compound  space group  theory  result
Ba4CoTi2O10  Cmce  r2SCAN+U  a-axis electron effective mass 7.6 m_0
Rb2AgCrS4  Fddd  r2SCAN+rVV10  a-axis electron effective mass 6.1 m_0; electron effective mass m_e* along the c direction 11 m_0